DFT results

Within DFT (r2SCAN), TiO2 (titanium dioxide) (space group #137) is found to have an average electron effective mass of 0.79 m₀. Experiment gives TiO2 (anatase, I41/amd) an electron mass of 1 m_e (single crystal).
beta-magnesium chloride (+1% biaxial strain in the (0001) plane) was studied in DFT (r2SCAN), where its average electron effective mass equals 0.38 m₀.
PbSiCl6 (space group #149) was studied in PBEsol+SOC, where its average electron effective mass equals 2.21 m₀.
Li2VNbO6 (space group R3) was studied in PBE+U (remark: doubtful), where its average electron effective mass equals 1.80 m₀.
Na3VO4 (sodium orthovanadate) (space group #121) was studied in DFT (r2SCAN), where its average electron effective mass equals 2.40 m₀.
ordered Mg0.6Zn0.4S (space group #71) (-2% uniaxial strain along [010]) was studied in DFT (PBE), where its average electron effective mass equals 0.29 m₀.
Within DFT (PBE), YAl3N4 (space group #12) is found to have an average electron effective mass of 0.44 m₀.
3C-silicon carbide (space group #216) (+2% uniaxial strain along [110]) was studied in DFT (PBEsol), where its average electron effective mass equals 0.30 m₀. As measured, unstrained SiC (zincblende, F-43m) has an electron mass of 0.31 m_e.